HSE06-D3(BJ)//r2SCAN+rVV10 run on otherwise clean germanium (001)-(2×1) surface, reaction CH3* → CH2* + H* (decomposition of an adsorbed fragment; the group's H moves to a surface Ge atom that is three or more bonds from its site) at the two atoms of one dimer (Ge-CH3 and Ge-H), 2.56 nm² surface cell (remark: not checked against measurements) finished: reaction energy (to the product, at the best site found) = 0.82 eV